Calculated properties

interstitial H in amorphous In-Ti oxide (In:Ti = 5:1), 155-atom sample no. 2; HSE06 + transition-state theory with r²SCAN prefactors (remark: a learned potential made the glass; the activation energy is too high, to judge by measurements on In-Ga-Zn oxides); activation energy of the defect's diffusivity (charge +1, 100 to 400 °C) 1.51 eV; log10 of the diffusivity's Arrhenius prefactor in cm²/s (charge +1, 100 to 400 °C) -0.3
interstitial H in a non-crystalline In-W-Zn mixed oxide (In:W:Zn = 3:1:2 by moles of metal), 155-atom sample no. 6; HSE06 (relaxed in HSE06) + transition-state theory with r²SCAN prefactors (remark: a learned potential made the glass; the activation energy is too high, to judge by measurements on In-Ga-Zn oxides); activation energy of the defect's diffusivity (charge +1, 100 to 400 °C) 1.16 eV; log10 of the diffusivity's Arrhenius prefactor in cm²/s (charge +1, 100 to 400 °C) -1.4
H interstitial in amorphous In-Ga-O (In:Ga = 1:1), 180-atom sample no. 4; HISS + transition-state theory with r²SCAN prefactors (remark: a learned potential made the glass; the activation energy is too high, to judge by measurements); activation energy of the defect's diffusivity (charge +1, 100 to 400 °C) 1.34 eV; log10 of the diffusivity's Arrhenius prefactor in cm²/s (charge +1, 100 to 400 °C) -1.4
interstitial H in a non-crystalline In-Sn-Zn mixed oxide (In:Sn:Zn = 4:1:1 by moles of metal), 150-atom sample no. 1; HSE06 (relaxed in HSE06) + transition-state theory with r²SCAN prefactors (remark: a learned potential made the glass; the activation energy is too high, to judge by measurements on In-Ga-Zn oxides); activation energy of the defect's diffusivity (charge +1, 100 to 400 °C) 1.10 eV; log10 of the diffusivity's Arrhenius prefactor in cm²/s (charge +1, 100 to 400 °C) -1.1
H interstitial in amorphous In-Ge-O (In:Ge = 5:1), 155-atom sample no. 3; r²SCAN + transition-state theory (remark: a learned potential made the glass; the activation energy is too high, to judge by measurements on In-Ga-Zn oxides); activation energy of the defect's diffusivity (charge +1, 100 to 400 °C) 1.13 eV; log10 of the diffusivity's Arrhenius prefactor in cm²/s (charge +1, 100 to 400 °C) -1.3
interstitial H in a non-crystalline In-Ga-Mg mixed oxide (In:Ga:Mg = 1:1:1 by moles of metal), mean over samples; HISS + transition-state theory with r²SCAN prefactors (remark: a learned potential made the glass; the activation energy is too high, to judge by measurements on In-Ga-Zn oxides); activation energy of the defect's diffusivity (charge +1, 100 to 400 °C) 1.50 eV
H interstitial in amorphous In-Si-O (In:Si = 14:1), 152-atom sample no. 1; HSE06 (relaxed in HSE06) + transition-state theory with r²SCAN prefactors (remark: a learned potential made the glass; the activation energy is too high, to judge by measurements on In-Ga-Zn oxides); activation energy of the defect's diffusivity (charge +1, 100 to 400 °C) 1.25 eV; log10 of the diffusivity's Arrhenius prefactor in cm²/s (charge +1, 100 to 400 °C) -1.5
interstitial H in a non-crystalline In-Si-Zn mixed oxide (In:Si:Zn = 3:1:2 by moles of metal), 145-atom sample no. 1; HSE06 + transition-state theory with r²SCAN prefactors (remark: a learned potential made the glass; the activation energy is too high, to judge by measurements on In-Ga-Zn oxides); activation energy of the defect's diffusivity (charge +1, 100 to 400 °C) 1.28 eV; log10 of the diffusivity's Arrhenius prefactor in cm²/s (charge +1, 100 to 400 °C) -1.4